Simulation summary

Crystal & Space group & System & Theory & Remark & Result \\
\hline
V$_{2}$Re & No. 164 & H$_{i}$ & r²SCAN & in a cell of 9 atoms & binding energy of a single interstitial H atom -0.16 eV; relaxation volume Ω$_{rel}$ of an interstitial hydrogen atom 2.8 Å3 \\
CoCuBeSi & F-43m & interstitial H & r²SCAN & in a cell of 24 atoms & binding energy of a single interstitial H atom -0.83 eV; relaxation volume Ω$_{rel}$ of an interstitial hydrogen atom 4.1 Å3 \\
Tb5Mg24 & I-43m & interstitial H & r²SCAN & 4f moments left out & binding energy of a single interstitial H atom 0.56 eV; relaxation volume Ω$_{rel}$ of an interstitial hydrogen atom 1.6 Å3; change in total magnetization of the cell upon insertion of one H atom 0.00 Bohr magnetons \\
Ru$_{3}$Ir$_{2}$ZnSi$_{4}$ & No. 12 & H$_{i}$ & r²SCAN & in a cell of 20 atoms & binding energy of a single interstitial H atom -1.53 eV; relaxation volume Ω$_{rel}$ of an interstitial hydrogen atom 6.5 Å3 \\
Ti$_{3}$NbN$_{4}$ & No. 139 & H$_{i}$ & r²SCAN & in a cell of 16 atoms & binding energy of a single interstitial H atom -2.25 eV; relaxation volume Ω$_{rel}$ of an interstitial hydrogen atom 4.5 Å3 \\
KPd$_{2}$ & No. 63 & H$_{i}$ & r²SCAN & - & binding energy of a single interstitial H atom 0.40 eV; relaxation volume Ω$_{rel}$ of an interstitial hydrogen atom 6.0 Å3; change in total magnetization of the cell upon insertion of one H atom 0.00 Bohr magnetons \\
Ru$_{15}$Os$_{16}$IrSi$_{32}$ & No. 229 & H$_{i}$ & r²SCAN & - & binding energy of a single interstitial H atom -1.97 eV; relaxation volume Ω$_{rel}$ of an interstitial hydrogen atom 4.8 Å3; change in total magnetization of the cell upon insertion of one H atom 0.00 Bohr magnetons \\
W9Tc11Zn3Si37 & P4mm & interstitial H & r²SCAN & - & binding energy of a single interstitial H atom -1.03 eV; relaxation volume Ω$_{rel}$ of an interstitial hydrogen atom 3.5 Å3; change in total magnetization of the cell upon insertion of one H atom 0.00 Bohr magnetons \\
Sc6Pd16Al7 & Fm-3m & interstitial H & r²SCAN & - & binding energy of a single interstitial H atom 0.77 eV; relaxation volume Ω$_{rel}$ of an interstitial hydrogen atom -4.5 Å3; change in total magnetization of the cell upon insertion of one H atom 0.00 Bohr magnetons \\
Ru4AlSi3 & P4/mmm & interstitial H & r²SCAN & - & binding energy of a single interstitial H atom -1.16 eV; relaxation volume Ω$_{rel}$ of an interstitial hydrogen atom 4.2 Å3; change in total magnetization of the cell upon insertion of one H atom 0.00 Bohr magnetons \\
half-Heusler LiMgSb & - & H$_{i}$ & r2SCAN+rVV10 & - & binding energy of a single interstitial H atom -1.63 eV; relaxation volume Ω$_{rel}$ of an interstitial hydrogen atom 2.8 Å3; change in total magnetization of the cell upon insertion of one H atom 0.96 Bohr magnetons \\
Ca$_{3}$Pd$_{15}$Bi$_{2}$ & No. 123 & H$_{i}$ & r²SCAN & - & binding energy of a single interstitial H atom 0.55 eV; relaxation volume Ω$_{rel}$ of an interstitial hydrogen atom 3.4 Å3; change in total magnetization of the cell upon insertion of one H atom 0.00 Bohr magnetons \\